Simulation summary

Task: estimate the HSE06, as a correction to r²SCAN+rVV10 result for the (010) surface of CdBe2Se3 (Fdd2).
Answer: IP (HSE06) 6.24 eV and EA (HSE06) 2.86 eV

Task: estimate the HSE06, as a correction to r²SCAN+rVV10 result for the (11-1) surface of Ag2HgSnTe3S (Cm) (remark: a learned potential puts a cut that couldn't be used 0.05 J/m² lower).
Answer: IP (HSE06) 5.37 eV and E_vac − E_CBM (HSE06, most stable face) 4.77 eV

Task: estimate the HSE06, as a correction to r²SCAN result for the (110) surface of Bi2WO6 (Aea2) (atoms: as cut, against: InP).
Answer: IP (HSE06) 6.30 eV and EA (HSE06) 2.74 eV

Task: estimate the HSE06, as a correction to r²SCAN+rVV10 result for the (010) face of orthorhombic lithium thioindate.
Answer: IP (HSE06) 7.09 eV and EA (HSE06) 3.74 eV

In the lab, Ga2O3 (C2/m) shows an electron affinity of 4 eV (approximate).
Q: What does HSE06, as a correction to r²SCAN+rVV10 give for the (0001) surface of α-Ga2O3 (R-3c)?
A: The IP (HSE06) is 7.75 eV and the EA (HSE06) is 3.05 eV.

Task: estimate the HSE06, as a correction to r²SCAN+rVV10 result for the (110) face of ordered Mg0.25Cd0.5Zn0.25Te (#82).
Answer: IP (HSE06) 5.90 eV and EA (HSE06) 3.76 eV

Task: estimate the HSE06, as a correction to r²SCAN+rVV10 result for the (001) surface of Cr2TiO8 (C2/m).
Answer: IP (HSE06) 9.41 eV and E_vac − E_CBM (HSE06, most stable face) 6.68 eV

Q: What does HSE06, as a correction to r²SCAN+rVV10 give for the (010) face of As2GeK2 (#72)?
A: The IP (HSE06) is 3.25 eV and the E_vac − E_CBM (HSE06, most stable face) is 1.65 eV.

Q: What does HSE06, as a correction to r²SCAN+rVV10 give for the (01-120) face of CdGa4Sb4Se (#160)?
A: The IP (HSE06) is 4.82 eV and the E_vac − E_CBM (HSE06, most stable face) is 3.86 eV.

Q: What does HSE06, as a correction to r²SCAN+rVV10 give for the (102) face of InSSe (#14)?
A: The IP (HSE06) is 6.38 eV and the EA (HSE06) is 4.39 eV.

Task: estimate the HSE06, as a correction to r²SCAN+rVV10 result for the (100) face of Ag2HgSe2SiTe2 (#5).
Answer: IP (HSE06) 5.15 eV and E_vac − E_CBM (HSE06, most stable face) 4.08 eV

Task: estimate the HSE06, as a correction to r²SCAN+rVV10 result for the (11-1) face of Cs2SnS3 (cesium tin sulfide) (#12) (remark: edges about 0.6 eV deeper on a face of like energy).
Answer: IP (HSE06) 5.28 eV and E_vac − E_CBM (HSE06, most stable face) 1.77 eV

Task: estimate the HSE06, as a correction to r²SCAN+rVV10 result for the (100) face of fayalite (iron orthosilicate).
Answer: IP (HSE06) 5.11 eV and E_vac − E_CBM (HSE06, most stable face) 2.10 eV

Q: What does HSE06, as a correction to r²SCAN+U+rVV10 give for the (121) face of ScCrO3 (scandium chromite) (#62)?
A: The IP (HSE06) is 7.07 eV and the EA (HSE06) is 2.73 eV.

Q: What does HSE06, as a correction to r²SCAN+rVV10 give for the (100) face of Ag2GeMgO4 (#82)?
A: The IP (HSE06) is 7.53 eV and the EA (HSE06) is 5.55 eV.

Task: estimate the HSE06, as a correction to r²SCAN+rVV10 result for the (100) face of beta-chromium arsenate (remark: about 1.4 eV more on a face of like energy; a learned potential puts a cut that couldn't be used 0.24 J/m² lower).
Answer: IP (HSE06) 7.16 eV and E_vac − E_CBM (HSE06, most stable face) 2.85 eV

Task: estimate the HSE06, as a correction to r²SCAN+rVV10 result for the (0001) face of ZnTc2O8 (zinc pertechnetate) (#164).
Answer: IP (HSE06) 9.84 eV and EA (HSE06) 5.26 eV

Q: What does HSE06, as a correction to r²SCAN+rVV10 give for the (010) face of GeTe4Zr (#36)?
A: The IP (HSE06) is 4.71 eV and the E_vac − E_CBM (HSE06, most stable face) is 4.15 eV.

Task: estimate the HSE06, as a correction to r²SCAN+rVV10 result for the (100) face of GeSSe (#24).
Answer: IP (HSE06) 6.70 eV and E_vac − E_CBM (HSE06, most stable face) 3.99 eV

Q: What does HSE06, as a correction to r²SCAN+rVV10 give for the (100) face of Ba3Ga4O9 (barium gallium oxide) (#2)?
A: The IP (HSE06) is 5.75 eV and the E_vac − E_CBM (HSE06, most stable face) is 0.99 eV.

Task: estimate the HSE06, as a correction to r²SCAN+rVV10 result for the (100) face of Ca2Ti3O8 (calcium titanium oxide) (#12) (against: water).
Answer: IP (HSE06) 4.47 eV and EA (HSE06) 0.04 eV

Task: estimate the HSE06, as a correction to r²SCAN+rVV10 result for the (010) face of GaAl2P3 (gallium aluminum phosphide) (#9).
Answer: IP (HSE06) 6.04 eV and EA (HSE06) 3.76 eV

Q: What does HSE06, as a correction to r²SCAN+rVV10 give for the (0001) face of TlSbTe2 (thallium antimony telluride) (#166) (remark: about 0.7 eV more on a face of like energy)?
A: The IP (HSE06) is 3.70 eV and the E_vac − E_CBM (HSE06, most stable face) is 3.38 eV.

Task: estimate the HSE06, as a correction to r²SCAN+rVV10 result for the (100) surface of SnGe4O9 (C2).
Answer: IP (HSE06) 8.10 eV and E_vac − E_CBM (HSE06, most stable face) 3.43 eV